Zr₈Ni₂AlGa [P422] by WC → D(E) averaged from about 0.4 eV below to about 0.4 eV above E_F 1.307 states/eV per atom
A15 Nb₃In, Mo at the Nb position (Mo_Nb), site fraction 1/24 by DFT (PBEsol) → D(E) averaged from about 0.4 eV below to about 0.4 eV above E_F 1.276 states/eV per atom
MgLa2Ir3Ge4 [P-4m2], In substituting for Mg, 1 in 4 by BEEF-vdW → D(E) averaged from about 0.4 eV below to about 0.4 eV above E_F 0.605 states/eV per atom
NbNiSi [Imma], neutral Ni vacancy, 36-atom cell by DFT (r2SCAN) → D(E) averaged from about 0.4 eV below to about 0.4 eV above E_F 0.643 states/eV per atom
NbFeCo₄ [F4̄3m], neutral Co-on-Fe antisite defect (Co_Fe), simulation box of 24 atoms by DFT (PBEsol) → D(E) averaged from about 0.4 eV below to about 0.4 eV above E_F 1.300 states/eV per atom, DOS spin polarization near E_F -54.92 %, net spin magnetisation per cell 24.19 μB, highest spin moment of any atom 2.627 μB
TiCoNi₂Al₄ [P4/mmm], Nb at the Ti position (Nb_Ti), site fraction 1/4 by hybrid DFT (HSE06) → D(E) averaged from about 0.4 eV below to about 0.4 eV above E_F 0.326 states/eV per atom
La₂Au₄GaGe₃ [C222], Sn at the Ge position (Sn_Ge) (4-fold site), site fraction 1/9 by r²SCAN+SOC → D(E) averaged from about 0.4 eV below to about 0.4 eV above E_F 0.341 states/eV per atom
RhCo₂NiAl₄ [R3̄m] by DFT (r2SCAN) → D(E) averaged from about 0.4 eV below to about 0.4 eV above E_F 0.282 states/eV per atom, DOS spin polarization near E_F 27.47 %, highest spin moment of any atom 0.946 μB